At the PBEsol level, Pt2CuIn in P4/mmm shows a resistivity ρ at 300 K of 4.0 micro-ohm cm.